formula, symmetry, case, theory, remark, result
TiGa3Si2, Pmmn, -, r2SCAN meta-GGA, -, net spin moment 0.00 μB per atom
MoSi2O6, C2/m, -, r2SCAN+rVV10, -, volume 12.2 Å³/atom
FeCmO3, R3c, -, r2SCAN+U, -, density 9.83 g/cm³; energy relative to competing phases 30 meV atom⁻¹
AlTiSe3, P21/m, -, r2SCAN+rVV10, -, density 4.50 g/cm³; energy relative to competing phases 12 meV atom⁻¹; energy of cohesion 4.53 eV/atom; density of states at the Fermi level 0.23 per eV per atom
AlB3C3, Pnma, -, r2SCAN meta-GGA, -, bulk modulus B0 57 GPa
BaRh2Ge2As4, P1, -, r2SCAN meta-GGA, -, volume 22.1 Å³/atom
CsCuGaAt5, P3, -, r2SCAN+rVV10, -, volume 41.6 Å³/atom
NaNi3O6, Cmcm, temperature: 300, "Boltzmann equation in PET-OMat, on a structure that the potential relaxed and DFT didn't", without scattering by spins, "Tr(κL)/3 at 300 K (BTE, ML interatomic potential) 6.82 W m-1 K-1; maximum directional lattice thermal conductivity κ_lat at T = 300 K (BTE with MLIP force constants) 9.86 W m-1 K-1; κL along the lowest-κ direction at 300 K (MLIP, BTE) 0.96 W m-1 K-1; max-to-min anisotropy ratio of the phonon thermal conductivity at 300 K from BTE calculations with a machine-learned force field 10.32; isotropic average of κl at 300 K in the absence of isotopic disorder (MLFF-based Boltzmann transport calculation) 7.02 W m-1 K-1; lattice contribution to the a-axis thermal conductivity at 300 K (MLFF + BTE) 9.86 W m-1 K-1"
ScGe3N5, P3m1, -, r2SCAN meta-GGA, -, density 5.36 g/cm³; energy relative to competing phases 159 meV atom⁻¹; energy of cohesion 4.85 eV/atom
LiPt2Al, I4/mmm, (112)-oriented surface, r2SCAN meta-GGA, -, surface energy per unit area 1.51 J/m²
ordered Cs0.125K0.75Na0.125Ge0.5Si0.5, Pbca, -, r2SCAN meta-GGA, -, density 2.50 g/cm³; energy relative to competing phases 5 meV atom⁻¹; energy of cohesion 2.79 eV/atom
W2MoSi3, P4/nmm, (111)-oriented surface, r2SCAN meta-GGA, -, work function φ 4.76 eV
MgMn2Te3, P4/nmm, -, "r2SCAN+rVV10, from the elastic constants", -, vL (polycrystal) 3.02 km s⁻¹; polycrystalline transverse sound velocity 1.82 km s⁻¹; Debye temperature θD calculated from elastic constants 195 K
WNiRu, P21/m, -, r2SCAN meta-GGA, -, density 14.37 g/cm³; energy relative to competing phases 74 meV atom⁻¹; energy of cohesion 6.28 eV/atom; density of states at the Fermi level 0.67 per eV per atom
Heusler Fe2TiAl, -, (100)-oriented surface, r2SCAN meta-GGA, -, surface energy per unit area 1.99 J/m²
Si3B22C4, P1, -, r2SCAN meta-GGA, -, energy relative to competing phases 64 meV atom⁻¹; energy of cohesion 6.27 eV/atom